First-principles data

formula	symmetry	case	functional	remark	result
amorphous HfO2 surface with an OH density of 6.7 nm⁻²	-	reaction O-H* + Hf(MeCp)2Me(OMe) → O-Hf(MeCp)2Me* + MeOH (Hf(MeCp)2Me(OMe) = methoxo(methyl)bis(methylcyclopentadienyl)hafnium) at a full inhibitor layer of acetylacetone (enol) (bound by Hacac + OH* → C5H7O2* + H2O; 3.3 per nm²), less one molecule per cell,, 1.19 nm² cell	HSE06-D3(BJ)//r2SCAN+rVV10	not checked against measurements; a spectator ligand has slipped on or left its metal; one patch of a glass that a learned potential made	transition-state energy (relative to the separated reactants) 1.37 eV; activation barrier (from the adsorbed state) 2.30 eV; shift of the transition-state energy by the inhibitor (inhibited less uninhibited surface, each at its best site) 2.22 eV
a-InGaZnO4 (low density, 5.53 g/cc)	-	13 O atoms (those within 4 Å of the defect) at an O vacancy (charge 0; the missing O was bonded to 1 Ga and 3 Zn; nearest metals Zn at 1.7 Å, Ga at 1.8 Å, Zn at 2.2 Å, Zn at 3.3 Å and Zn at 3.5 Å)	r2SCAN	not checked against measurements; a learned potential made the glass	mean initial-state O 1s binding-energy shift (relative to the same atoms without the defect) -0.14 eV
Hf-substitutional Ti in freestanding ML 1T-HfSe2	-	-	rev-vdW-DF2	-	most stable charge with Fermi level in mid gap 0.00 e
the gas-phase ion-pair formation e⁻ + TiCl4(NH3) → TiCl3(NH3)⁺ + Cl⁻ + e⁻	-	-	r2SCAN-D4//ωB97X-D3(BJ)	not checked against measurements	thermochemical threshold energy at 0 K 7.07 eV
gaseous Pt(CO)2⁺	-	doublet, cation of: dicarbonylplatinum	ωB97X-D3(BJ)	-	Hirshfeld charge on the Pt atom 0.52 e; Hirshfeld charge on each carbonyl ligand 0.24 e; Hirshfeld spin population on the Pt atom 0.93; Hirshfeld spin population on each carbonyl ligand 0.04
gas-phase ion-pair formation e⁻ + GeCl4(py) → GeCl3(py)⁺ + Cl⁻ + e⁻	-	py: pyridine	B2GP-PLYP-D3(BJ)//ωB97X-D3(BJ)	not checked against measurements	thermochemical threshold energy at 0 K 5.51 eV
HBr/W(110)	-	-	r2SCAN+rVV10//rev-vdW-DF2	the same calculation in rev-vdW-DF2 missed its lab check on binding energies	harmonic free energy of adsorption at 10 Pa (200 °C) 0.50 eV; harmonic free energy of adsorption at 10 Pa (300 °C) 0.70 eV; harmonic free energy of adsorption at 10 Pa (400 °C) 0.91 eV
gas-phase dissociation BEtCl2⁺ → BCl2 + C2H5⁺	-	-	ωB97M-V//ωB97X-D3(BJ)	not checked against measurements	dissociation energy at 0 K 2.14 eV
Si(100)-(2×1):H with one H bonded to each Si of every dimer	-	band of the symmetric B-Cl stretch of Cl bonded to B (mixed with the motion of the slab's own bonds; Si-B stretch of B bonded to two Cl and Si; one mode per cell) at the reacting site after the step Si-H* + BCl3 → Si-BCl2* + HCl, 1.2 nm² cell	PBEsol	not checked against measurements; the product may have lower forms; less sure, as it couples to atoms that were held; rough, from few k-points	infrared intensity (per cell, summed over both in-plane directions) 3.1 km/mol
the reaction SiCl3I* → SiCl2I* + Cl* on Co/Si-terminated CoSi(100)	-	-	optB88-vdW//rev-vdW-DF2	the same calculation in rev-vdW-DF2 missed its lab check; DFT didn't follow the whole path	activation barrier from the adsorbed reactant 0.21 eV; energy of the transition state relative to the gas-phase reactant -0.87 eV
zinc-blende Si0.5Ge0.5	-	complex formed by a substitutional phosphorus impurity at the silicon site and the silicon vacancy, an ordered alloy, charge 0, spin 1/2, about C1 symmetry, nucleus: Ge with 1 P at 2.44 Å and 2 Si at 2.48 to 2.49 Å, 3.48 Å from the atom with the most spin	PBEsol on HSE06 geometries	the ground state is unsure	net spin on the atom (in its Voronoi cell) 0.027 electrons
gallium oxide (Ga2O3)	C2/m, No. 12	β-gallia-type structure, axes b < c < a, β = 104°, in biaxial tension in (100), equal strains in the plane, free along its normal	r2SCAN	not checked against measurements; in r2SCAN an instability sets in before the peak	ideal biaxial strength (first peak of the true stress) 15.7 GPa; engineering biaxial strain at the peak stress 8.6 %; ratio of the ideal strength to the biaxial modulus 0.060
gaseous Se(SiMe3)	-	name: (trimethylsilyl)selenium	binary-encounter-Bethe (BEB) theory on Hartree-Fock orbitals with an ωB97M-V threshold	not checked against measurements	peak total electron-impact ionization cross section 15.9 Å²; electron energy at the peak of the ionization cross section 66 eV
gaseous CuCl(PF3)	-	name: chloro(trifluorophosphine)copper	ωB97M-V//ωB97X-D3(BJ)	-	Cl 3p share of the orbital emptied by vertical ionization 77 %; Cu 3d share of the orbital emptied by vertical ionization 19 %; root-mean-square radius of the orbital emptied by vertical ionization 1.5 Å
fluorinated monoclinic ZrO2(001), with 7.5 bridging F per nm², after adsorbing 7.5 HF per nm²	-	1.07 nm² cell	HSE06//r2SCAN+rVV10	a rebuilt layer, which a real surface needn't reach	shift of the vacuum level from the unmodified surface (against the potential deep in the slab) -0.19 eV
3C-silicon carbide	F-43m, No. 216	substitutional silver impurity at the carbon site	r2SCAN with HSE06 band edges	an unsure finite-size correction	zero phonon line (hole capture at charge +2) 1.19 eV; relaxation energy (hole capture at charge +2) 0.43 eV; mean phonon energy (hole capture at charge +2) 62 meV; classical barrier to nonradiative capture (hole capture at charge +2) 0.34 eV; emission width at 300 K (hole capture at charge +2) 0.42 eV